First-principles data

crystal	symmetry	system	functional	density of states within about 0.4 eV of the Fermi level [states/eV per atom]
Hf2V2C3	No. 12	Zr_Hf center, substitution level 1/10	HSEsol	0.282
Ti8C4NO3	R-3m	Si substituting for C (site 1 of 2), 6.25% Si	PBEsol	0.382
Hf2ZrIr9	No. 123	-	LDA	0.745
MgLa2CoC	No. 123	P_C center, substitution level 1/6	LDA	0.702